Crystal & Symmetry & System & Functional & Result \\
\hline
CuVF$_6$ & P2$_1$/c & - & r2SCAN+U & cell volume per atom 12.3 Å3/atom \\
Rb$_2$NaTaS$_4$ & C2 & - & r2SCAN+rVV10 & cell volume per atom 31.1 Å3/atom \\
TaFeCoSi & F-43m & - & r2SCAN & cell volume per atom 12.4 Å3/atom \\
Co$_6$Rh & R$\bar{3}$ & - & r2SCAN & theoretical bandgap 0.00 eV \\
LiLuSn & P63mc & - & r2SCAN & ρ$_{calc}$ 7.63 g/cm3; decomposition energy (negative if stable) -65 meV atom⁻¹; atomisation energy per atom 3.72 eV atom⁻¹; DOS at E$_F$ 0.19 per eV per atom \\
LaMgSn & Pnma & - & r2SCAN & heat of formation -0.69 eV atom⁻¹ \\
Mn$_2$Co$_4$InSb & P4/mmm & transition: Curie & PBE linear response & Weiss temperature from linear-response exchange parameters 798 K; energy width of the spin-wave dispersion from a linear-response (LR) calculation 563 meV; spin-wave stiffness D from linear response 635 meV Å² \\
NbO2I & Ama2 & - & HSE06 & theoretical bandgap 1.57 eV \\